DFT results

Crystal; System; Method; Computed band-gap energy [eV]
Ta4Nb4Mo; slab cut parallel to the (110) plane, ≈14-Å-thick layer with the outermost Nb substituted by V, indices in the ordered crystal's lattice basis; r²SCAN; 0.00